Calculations on Sc2CdC (P63/mmc) with r2SCAN meta-GGA yield a density of C p states at the Fermi level of 0.019 per eV per atom of any kind. With r2SCAN meta-GGA, we obtain for LaBe2C2 (P4/mbm, #127) a density of C p states at the Fermi level of 0.404 per eV per atom of any kind. With r2SCAN meta-GGA, we obtain for Y2OsC2 (Pnma, #62) a density of C p states at the Fermi level of 0.086 per eV per atom of any kind. With r2SCAN meta-GGA, we obtain for La2OsC2 (Pnma) a density of C p states at the Fermi level of 0.065 per eV per atom of any kind. Calculations on Ta3C2 (P-3m1, #164) with r2SCAN meta-GGA yield a density of C p states at the Fermi level of 0.026 per eV per atom of any kind.